Task: estimate the r2SCAN with HSE06's shift result for amorphous 45.7La₂O₃·45HfO₂·9.3Al₂O₃ (remark: a learned potential made the glass).
Answer: calculated band gap energy by the Tauc method 5.39 eV and refractive index at a wavelength of 633 nm 2.035

Task: estimate the r2SCAN+rVV10 result for amorphous 88.7In₂O₃·11.3GeO₂ (remark: a learned potential made the glass).
Answer: mass per unit volume 6.810 g/cm³, E-modulus 106 GPa, avg. CN of cations 5.60, average bond length 2.146 Å and formation energy per atom (E_form) -1.78 eV per atom

Q: What does DFT-HSE06 give for amorphous Ge₁₁.₅As₁₂Sb₂₄Se₅₂.₅ (remark: a learned potential made the glass)?
A: The calculated gap without tail states is 1.84 eV.

Q: What does r2SCAN with HSE06's shift give for amorphous Ge₄₆Te₅₄ (remark: a learned potential made the glass)?
A: The refractive index at a wavelength of 1550 nm is 4.768.

Q: What does r2SCAN+rVV10 give for amorphous 75.1SiO₂·10.5Al₂O₃·14.4GeO₂ (remark: a learned potential made the glass)?
A: The mass per unit volume is 2.510 g/cm³, the E-modulus is 69.4 GPa, the avg. CN of cations is 3.99, the average bond length is 1.658 Å and the formation energy per atom (E_form) is -2.82 eV per atom.

Q: What does r2SCAN+rVV10 give for amorphous Si69Mg31 oxide (remark: a learned potential made the glass)?
A: The mass per unit volume is 2.525 g/cm³, the E-modulus is 78.8 GPa, the avg. CN of cations is 4.19, the average bond length is 1.760 Å and the formation energy per atom (E_form) is -2.96 eV per atom.

Q: What does r2SCAN+rVV10 give for amorphous 68.3TiO₂·22Nb₂O₅·9.8HfO₂ (remark: a learned potential made the glass)?
A: The mass per unit volume is 4.617 g/cm³, the E-modulus is 104 GPa, the avg. CN of cations is 5.76, the average bond length is 1.967 Å and the formation energy per atom (E_form) is -3.15 eV per atom.

Q: What does r2SCAN with HSE06's shift give for amorphous 62.9La₂O₃·27.6Al₂O₃·9.5SiO₂ (remark: a learned potential made the glass)?
A: The calculated band gap energy by the Tauc method is 5.42 eV and the refractive index at a wavelength of 633 nm is 1.952.

Q: What does r2SCAN with HSE06's shift give for amorphous 78SnO₂·22ZnO (remark: a learned potential made the glass)?
A: The refractive index at a wavelength of 633 nm is 2.064.

Task: estimate the r2SCAN with HSE06's shift result for amorphous 39.1Al₂O₃·37.7HfO₂·17.4SiO₂·5.8Y₂O₃ (remark: a learned potential made the glass).
Answer: calculated band gap energy by the Tauc method 5.88 eV and refractive index at a wavelength of 633 nm 1.816

Q: What does r2SCAN with HSE06's shift give for amorphous Ge₁₂Si₁₉Sb₂₂Te₄₇ (remark: a learned potential made the glass)?
A: The refractive index at a wavelength of 1550 nm is 4.299.

Task: estimate the DFT-r2SCAN result for amorphous 77.3HfO₂·9.7Al₂O₃·9.1SiO₂·4Y₂O₃ (remark: a learned potential made the glass).
Answer: total dielectric constant (electronic + ionic) 15.1

Q: What does DFT-r2SCAN give for melt-quenched amorphous Al–Hf–Ba–O–N (34.5 at.% Al, 4.5 at.% Hf, 2.1 at.% Ba, 51.3 at.% O and 7.7 at.% N) (remark: a learned potential made the glass)?
A: The total dielectric constant (electronic + ionic) is 10.2.

Task: estimate the r2SCAN+rVV10 result for amorphous 70HfO₂·30TiO₂ (remark: a learned potential made the glass).
Answer: mass per unit volume 7.765 g/cm³, E-modulus 131 GPa, avg. CN of cations 6.09, average bond length 2.058 Å and formation energy per atom (E_form) -3.59 eV per atom

Task: estimate the DFT-r2SCAN result for amorphous Ge₂₈Te₆₂Se₁₀ (remark: a learned potential made the glass).
Answer: total dielectric constant (electronic + ionic) 23.9

Task: estimate the DFT-HSE06 result for amorphous Ge₃₀Sb₂₂Te₃₄.₆S₁₃.₄ (remark: a learned potential made the glass).
Answer: calculated gap without tail states 1.34 eV

Task: estimate the r2SCAN+rVV10 result for amorphous 66.3SnO₂·13.3Ga₂O₃·7.2In₂O₃·13.3SiO₂ (remark: a learned potential made the glass).
Answer: mass per unit volume 5.951 g/cm³, E-modulus 126 GPa, avg. CN of cations 5.38, average bond length 2.009 Å and formation energy per atom (E_form) -1.93 eV per atom

Task: estimate the DFT-HSE06 result for amorphous 95.8SiO₂·4.2Y₂O₃ (remark: a learned potential made the glass).
Answer: calculated Eg (with band tails) 6.25 eV

Task: estimate the DFT-r2SCAN result for amorphous Hf₀.₅₁Zr₀.₂₉Lu₀.₁₂Si₀.₀₈O₁.₂₀₃N₀.₄₉₁ (remark: a learned potential made the glass).
Answer: total dielectric constant (electronic + ionic) 23.2

Q: What does DFT-HSE06 give for amorphous Si₀.₅₁La₀.₃₁Y₀.₁₈O₀.₉₃₃N₀.₅₄₈ (remark: a learned potential made the glass)?
A: The calculated Eg (with band tails) is 4.16 eV.

Q: What does r2SCAN+rVV10 give for amorphous 75.7SiO₂·14.2B₂O₃·4.1Al₂O₃·5.9ZnO (remark: a learned potential made the glass)?
A: The mass per unit volume is 2.245 g/cm³, the E-modulus is 49.9 GPa, the avg. CN of cations is 3.76, the average bond length is 1.597 Å and the formation energy per atom (E_form) is -2.82 eV per atom.

Task: estimate the DFT-r2SCAN result for amorphous Ta62Zr38 oxide (remark: a learned potential made the glass).
Answer: total dielectric constant (electronic + ionic) 20.9

Task: estimate the r2SCAN with HSE06's shift result for amorphous B₄₄C₁₀H₄₆ (ρ = 1.953 g/cm³) (remark: a learned potential made the glass; this method failed a lab check: refractive index).
Answer: refractive index at a wavelength of 633 nm 2.787

Task: estimate the DFT-r2SCAN result for amorphous Co71B24Ta5 (remark: a learned potential made the glass).
Answer: mass per unit volume 9.040 g/cm³, mean coordination number 12.1, average bond length 2.407 Å and formation energy per atom (E_form) -0.0154 eV per atom